First-principles data

Compound, Symmetry, Case, Functional, Remark, Substitution energy [eV]
rhombohedral FeCo₃Ni, #160, "Ru_Fe, 1 in every 7 substituted", SOGGA, doubtful: it includes the strain energy of another functional's geometry, 0.4
WMoS2Se2, -, "Cl substituting for S (next to 2 Mo and 1 W) in a sheet, 1 in 12", r²SCAN+rVV10, doubtful, 1.2
monoclinic AgAs₂, #14, "Cd_Ag, 1 in every 8 substituted", PBEsol, -, 0.1
hexagonal La₅CuBi₃, #193, "Co_Cu, 1 in every 4 substituted", BLYP, doubtful: it includes the strain energy of another functional's geometry, 0.1
stannite CZGS, #121, "substitutional vanadium impurity at the zinc site, 1 in every 4 substituted", MACE-MPA-0+D3(BJ) (machine-learned potential), -, 0.6
monoclinic La₃Pd₂Ni₇, #12, "Co_Pd, 1 in every 6 substituted", r2SCAN, -, 1.2
tetragonal platinum monosulfide, #131, "Cd_Pt, 1 in every 16 substituted", PBEsol, -, 0.2
triclinic WVS₂Se₂, #1, "As_S (site 4 of 4), 1 in every 8 substituted", rev-vdW-DF2, doubtful: it includes the strain energy of another functional's geometry, 2.0
2H-silver aluminum oxide, -, "P_O, 1 in every 16 substituted", LDA, doubtful: it includes the strain energy of another functional's geometry, 6.8
tetragonal AgHg₂AlS₄, #121, "Pb_Ag, 1 in every 5 substituted", r2SCAN, -, 0.6
Y4O, Pm-3m, "F substituting for O, 1 in 8", PBEsol, -, 0.7
hexagonal Zr₅Sn₃Si, #193, "Sb_Sn, 1 in every 12 substituted", PBEsol, -, -0.5
orthorhombic HfTi₂SiO₈, #35, "Fe_Ti (site 2 of 2), 1 in every 4 substituted", r2SCAN, doubtful, 6.1
trigonal La₆CoTe₂, #157, "Y_La (13-fold site), 1 in every 18 substituted", HSE06, "doubtful: the cells may differ in a second way, such as a distortion that only some of them made, so their differences needn't come from the stated change", 0.3
trigonal tantalum diboride, #164, "Re_Ta, 1 in every 18 substituted", r²SCAN+SOC, -, 2.9
cubic calcium pyrotantalate, #227, "Bi_Ca, 1 in every 8 substituted", r²SCAN+D3(BJ)-ATM, -, 6.3